DFT results

Q: What does r2SCAN give for orthorhombic Hg(OH)F (mercury(II) hydroxide fluoride) (space group P212121)?
A: The average LO phonon energy is 43 meV.

Q: What does r2SCAN give for FeSi-type osmium monosilicide (space group P213)?
A: The average LO phonon energy is 50 meV.

Task: estimate the r2SCAN+rVV10 and r2SCAN result for SrCa2Se3 (space group P-3m1).
Answer: average LO phonon energy 30 meV

Task: estimate the r2SCAN+rVV10 and r2SCAN result for orthorhombic SrZrSe3 (strontium zirconium selenide) (space group Pnma).
Answer: average LO phonon energy 25 meV

Q: What does r2SCAN give for BiTaO4 (space group Pnna)?
A: The average LO phonon energy is 64 meV.

Q: What does r2SCAN give for monoclinic TiGeO4 (space group P21/c)?
A: The average LO phonon energy is 75 meV.

Task: estimate the r2SCAN result for tetragonal TbSF (space group P4/nmm).
Answer: average LO phonon energy 43 meV

Task: estimate the r2SCAN+rVV10 and r2SCAN result for monoclinic In3AsP2 (space group Cc).
Answer: average LO phonon energy 38 meV

Q: What does r2SCAN+rVV10 and r2SCAN give for orthorhombic K2CuVS4 (space group Fddd)?
A: The average LO phonon energy is 23 meV.

Q: What does r2SCAN give for BaB4S7 (space group Pmn21)?
A: The average LO phonon energy is 29 meV.

Q: What does r2SCAN give for InPS4 (space group I-4)?
A: The average LO phonon energy is 29 meV.

Task: estimate the r2SCAN result for DySCl (space group P21/c).
Answer: average LO phonon energy 34 meV

Q: What does r2SCAN+rVV10 and r2SCAN give for tetragonal SrGaAlSe4 (space group P4/nbm)?
A: The average LO phonon energy is 27 meV.

Q: What does r2SCAN give for rhombohedral Y2ScInS6 (space group R3)?
A: The average LO phonon energy is 40 meV.

Task: estimate the r2SCAN result for monoclinic AlVO4 (aluminum vanadate) (space group C2/m).
Answer: average LO phonon energy 87 meV

Task: estimate the r2SCAN result for orthorhombic TmCuS2 (space group Pnma).
Answer: average LO phonon energy 33 meV

Q: What does r2SCAN+rVV10 and r2SCAN give for monoclinic Sr2Hf3S8 (space group C2/m)?
A: The average LO phonon energy is 35 meV.

Q: What does r2SCAN+rVV10 and r2SCAN give for Mg3CdSe4 (space group P-43m)?
A: The average LO phonon energy is 35 meV.

Task: estimate the r2SCAN result for cubic Cu2O (cuprous oxide) (space group Pn-3m).
Answer: average LO phonon energy 56 meV

Q: What does r2SCAN give for tetragonal LiSrN (space group P42/mmc)?
A: The average LO phonon energy is 54 meV.

Task: estimate the r2SCAN+rVV10 and r2SCAN result for monoclinic P2Te4O13 (space group P21/c).
Answer: average LO phonon energy 59 meV

Task: estimate the r2SCAN+rVV10 and r2SCAN result for orthorhombic SrCaZnSb2 (space group Cmc21).
Answer: average LO phonon energy 19 meV

Task: estimate the r2SCAN result for cubic perovskite cesium calcium hydride.
Answer: average LO phonon energy 103 meV

Task: estimate the r2SCAN+rVV10 and r2SCAN result for trigonal SrCd2As2 (space group P-3m1).
Answer: average LO phonon energy 24 meV